Computed values

1. amorphous HfO2 with 6.7 OH per nm², tetraisopropoxohafnium adsorbed on a full inhibitor layer of (dimethylamino)trimethylsilane (bound by SiMe3(NMe2) + H* → SiC3H9* + C2H7N; 2.5 per nm²), 1.19 nm² cell: ωB97M-V//r2SCAN+rVV10 (remark: not checked against measurements; crowded by its periodic images; one patch of a glass that a learned potential made) molecular adsorption energy (negative if bound) -1.24 eV